Ag-doped Σ3 (112)[1-10] symmetric tilt grain boundary in bcc Mo, one solute atom per 0.73 nm² | r²SCAN (remark: not checked against measurements) | E(solute at its as-cleaved free-surface site) − E(solute on a substitutional site in bulk Mo): -1.84 eV